DFT results

Q: What does HSE give for a neutral P-on-Nb antisite in ZrNb2P (Cmcm) (24-atom cell, from the pure elements) (remark: doubtful: it includes the strain energy of another functional's geometry)?
A: The formation energy E_f is 0.9 eV.

Task: estimate the GGA-PBEsol result for a neutral Te vacancy defect (next to 4 Zn) in Zn6MgSe5Te2 (R3m, no. 160) (42-atom simulation cell, with respect to the elemental phases).
Answer: formation energy E_f 2.7 eV

Q: What does GGA-PBEsol give for a neutral In vacancy defect (10-fold site) in In6Ag3Sr2 (P31m, no. 157) (33-atom simulation cell, with respect to the elemental phases)?
A: The formation energy E_f is 1.1 eV.

Q: What does mBEEF give for a neutral Au vacancy defect (4-fold site) in AuTeSe (P2/c, no. 13) (24-atom simulation cell, with respect to the elemental phases) (remark: doubtful: it includes the strain energy of another functional's geometry)?
A: The formation energy E_f is 1.1 eV.

Q: What does HSE give for a neutral Pb vacancy (site 1 of 3) in Pb3Sn3Se2Te4 (Cm) (36-atom cell, from the pure elements) (remark: doubtful: it includes the strain energy of another functional's geometry)?
A: The formation energy E_f is 1.6 eV.

Task: estimate the GGA-PBEsol result for a neutral Ge vacancy defect (site 6 of 7) in ordered Sn0.125Ge0.875Se0.125Te0.875 (P1, no. 1) (32-atom simulation cell, with respect to the elemental phases).
Answer: formation energy E_f 0.6 eV

Task: estimate the PET-OMat-S (machine-learned potential) result for a neutral In-on-As antisite defect in In3As2Sb (P-3m1, no. 164) (24-atom simulation cell, with respect to the elemental phases).
Answer: formation energy E_f 0.4 eV

Q: What does OFR2 give for a neutral Al vacancy defect (site 3 of 3) in Al3W (Pmm2, no. 25) (32-atom cell, Al-rich growth conditions) (remark: doubtful: it includes the strain energy of another functional's geometry)?
A: The formation energy E_f is 2.0 eV.